Simulation summary

When ordered Al₀.₇₅Ga₀.₂₅Te₀.₅Se₀.₂₅S₀.₂₅ (space group P3m1) is calculated with vdW-DF-cx (remark: doubtful: it includes the strain energy of another functional's geometry), the energy of mixing ΔE_mix (reference states: Ga₄Te₂SeS and Al₄Te₂SeS, both in space group P3m1) is -23.22 meV per atom.